Calculated properties

the reaction CH3CH(CH3)OH* → CH3CH(CH2)OH* + H* on Ir(111) precovered with 7.8 Cl per nm², 1.03 nm² cell by rev-vdW-DF2 (remark: this method missed its lab check on clean surfaces' barriers; the layer rearranges into a higher form than its reference, and a lower one may exist; the search may have missed a lower arrangement of the layer) => activation energy (E_a) relative to the adsorbed reactant state 1.00 eV, saddle-point energy with respect to the gaseous reactant 0.50 eV, ΔΔE_TS (covered − clean, each vs. gas phase) 0.70 eV